Simulation summary

an orthorhombic LiCs2Sb(010) slab (space group Cmcm) (17.5 Å thick film) was studied in HISS (remark: doubtful: it includes the strain energy of another functional's geometry), where its specific surface energy equals 0.4 J/m2. a monoclinic Al2NP(010) slab (space group Cm) (3.5 Å thick film) was studied in LDA (remark: doubtful: it includes the strain energy of another functional's geometry), where its specific surface energy equals 0.9 J/m2. Within r2SCAN+SOC, an orthorhombic ordered In0.8Al0.2P0.2Sb0.8(100) slab (space group Imm2) (4.4 Å thick film) (remark: doubtful: it includes the strain energy of another functional's geometry) is found to have a specific surface energy of 0.4 J/m2. The (110) surface of Ba4PoI4 (space group C2/m) (9.2 Å film) was studied in HSE06 (remark: doubtful: it includes the strain energy of another functional's geometry), where its specific surface energy equals 0.4 J/m2. a tetragonal Ir2MnHf3(110) slab (space group P4/mmm) (6.9 Å thick film) was studied in r2SCAN, where its specific surface energy equals 1.8 J/m2. The (10-11) surface of Sc6ReO12 (space group R-3) (11.7 Å film) was studied in SevenNet-0 (machine-learned potential), where its specific surface energy equals 1.2 J/m2. Within HSEsol, a cubic Pd3Eu(111) slab (space group Pm-3m) (7.1 Å thick film) (remark: doubtful: it includes the strain energy of another functional's geometry) is found to have a specific surface energy of 1.2 J/m2. The (10-10) surface of FeCoSi (space group P-62m) (5.1 Å film) was studied in r2SCAN+SOC (remark: doubtful: it includes the strain energy of another functional's geometry), where its specific surface energy equals 2.6 J/m2. The (11-20) surface of ZrTiAs2 (space group R3m) (3.7 Å film) was studied in PET-OMat-S (machine-learned potential), where its specific surface energy equals 1.1 J/m2. a monoclinic NbBi2NaO6(010) slab (space group P21/c) (12.1 Å thick film) was studied in r2SCAN+D3(BJ)-ATM, where its specific surface energy equals 0.7 J/m2. an orthorhombic Cr2MnTeO8(010) slab (space group Cmmm) (9.6 Å thick film) was studied in r2SCAN+rVV10 (remark: not the ground state), where its specific surface energy equals 1.1 J/m2. The (11-20) surface of Bi2AsS (space group R-3m) (6.0 Å film) was studied in r2SCAN, where its specific surface energy equals 0.5 J/m2. an orthorhombic ordered CdS0.6Se0.4(100) slab (space group Immm) (5.8 Å thick film) was studied in r2SCAN, where its specific surface energy equals 0.8 J/m2. Within r2SCAN+rVV10, a monoclinic PtNi2F8(100) slab (space group C2/m) (9.2 Å thick film) (remark: not the ground state; doubtful: it includes the strain energy of another functional's geometry) is found to have a specific surface energy of 0.7 J/m2. a trigonal Zn3NiRh2(10-10) slab (space group P-3m1) (3.6 Å thick film) was studied in HSE12s (remark: doubtful: it includes the strain energy of another functional's geometry), where its specific surface energy equals 1.9 J/m2. Within EAM (force field), a hexagonal AlCu5(10-10) slab (space group P-62m) (11.5 Å thick film) is found to have a specific surface energy of 1.5 J/m2. a tetragonal RhTi2(110) slab (space group I4/mmm) (6.4 Å thick film) was studied in vdW-DF-cx (remark: doubtful: it includes the strain energy of another functional's geometry), where its specific surface energy equals 2.6 J/m2. The (010) surface of Pd4BiAs3 (space group Imm2) (18.0 Å film) was studied in TM (remark: doubtful: it includes the strain energy of another functional's geometry), where its specific surface energy equals 1.3 J/m2. The (11-20) surface of HfTi3As2P2 (space group P3m1) (8.9 Å film) was studied in r2SCAN, where its specific surface energy equals 1.7 J/m2. a tetragonal RuNdAsO(100) slab (space group P4/nmm) (4.0 Å thick film) was studied in PET-OMat-S (machine-learned potential), where its specific surface energy equals 1.3 J/m2. The (110) surface of V2Rh3 (space group Immm) (8.6 Å film) was studied in vdW-DF3-opt2 (remark: doubtful: it includes the strain energy of another functional's geometry), where its specific surface energy equals 2.5 J/m2. The (100) surface of CaScSe2 (space group P4/nmm) (9.9 Å film) was studied in PBEsol, where its specific surface energy equals 0.9 J/m2. Within HISS, an orthorhombic Ba3GeO(001) slab (space group Pnma) (14.9 Å thick film) (remark: doubtful: it includes the strain energy of another functional's geometry) is found to have a specific surface energy of 0.5 J/m2. a tetragonal SnWV(101) slab (space group I4/mmm) (6.2 Å thick film) was studied in PBEsol, where its specific surface energy equals 2.3 J/m2. a MoSi2-type AlAu2(100) slab (space group I4/mmm) (8.3 Å thick film) was studied in MACE-MPA-0 (machine-learned potential), where its specific surface energy equals 1.1 J/m2. a tetragonal CuIr8(100) slab (space group I4/mmm) (16.2 Å thick film) was studied in PET-MAD-S 1.6 (machine-learned potential), where its specific surface energy equals 2.9 J/m2. The (010) surface of Ba2ZnSn (space group P21/m) (7.2 Å film) was studied in PET-OMat-S (machine-learned potential), where its specific surface energy equals 0.4 J/m2. an orthorhombic Ni2Sc2Si(100) slab (space group Immm) (7.8 Å thick film) was studied in PBEsol, where its specific surface energy equals 1.9 J/m2. Within r2SCAN+D4, the (110) surface of Sr2AgBi (space group Fm-3m) (11.2 Å film) is found to have a specific surface energy of 0.6 J/m2. a monoclinic CoCaTeO5(010) slab (space group C2/c) (9.2 Å thick film) was studied in PBEsol, where its specific surface energy equals 1.5 J/m2. Within r2SCAN, the (010) surface of Al2AsSb (space group R-3m) (3.8 Å film) is found to have a specific surface energy of 0.4 J/m2. Within optB88-vdW, a hexagonal Pd6Ca2Sb3(10-10) slab (space group P-62m) (19.7 Å thick film) (remark: doubtful: it includes the strain energy of another functional's geometry) is found to have a specific surface energy of 0.8 J/m2.